Computed values

| crystal | system | functional | remark | infrared intensity (per cell, field normal to the surface) [km/mol] |
|---|---|---|---|---|
| α-cristobalite SiO2(101) with a single-silanol density of 4.9 nm⁻² | band of the bend of OH bonded to Si (mixed with the Si-O stretch of OH bonded to Si; the higher in wavenumber of 2 such; 2 modes per cell) at the reacting site after the step Hf-O-H* + HfCl4 → Hf-O-HfCl3* + HCl (earlier: HfCl4 binds at O-H and loses Cl as HCl, then H2O replaces the grafted group's Cl with OH, releasing HCl (three times)), 1.6 nm² cell | GGA-PBEsol | not checked against measurements; the product may have lower forms | 190 |